Computed values

Crystal; Space group; Theory; Remark; Formation energy from the elements [eV/atom]
Mg3S2Te; P63mc; HSE06; -; -1.3
tetragonal Sc-Pt-Zn compound ScPt2Zn; P4/mmm; MACE-MPA-0 (machine-learned potential); -; -1.0
monoclinic C10H4Cl2N4S4; P21/c; PET-OMat-S+D3(BJ) (machine-learned potential); -; 0.0
triclinic HgAg2Br2I2; P1; PET-OMat-S (machine-learned potential); -; -0.5
orthorhombic In2Al2PAsSb2; Amm2; PBEsol; -; -0.2
tetragonal K2TeAt6; I4/m; r2SCAN+rVV10; doubtful: it includes the strain energy of another functional's geometry; -0.9
trigonal Hf2MoSe3Te3; P3m1; SG4; doubtful: it includes the strain energy of another functional's geometry; -0.8
Sc2CoGa; P4/mmm; LDA; -; -0.6
rhombohedral mercury strontium arsenide Hg4SrAs2; R-3m; LAK; -; 0.0
tetragonal silver gallium aluminum selenide AgGa4AlSe8; P-42m; r2SCAN; -; -0.7
monoclinic GdSbO4; P2/c; PBEsol; -; -2.4
trigonal Re2Ta2S3Te5; P3m1; r2SCAN+rVV10; doubtful; -0.3
monoclinic C12H8AgN5S3; C2; HSE06+D3(BJ); doubtful: it includes the strain energy of another functional's geometry; 0.2
orthorhombic rubidium potassium niobium oxide RbKNb2O6; Amm2; SevenNet-l3i5 (machine-learned potential); -; -2.4
Hf2ZrSeTe5; P3m1; HSE06+D3(BJ); doubtful: it includes the strain energy of another functional's geometry; -1.1
orthorhombic magnesium arsenide MgAs2; Cmce; HSE06; doubtful: it includes the strain energy of another functional's geometry; -0.4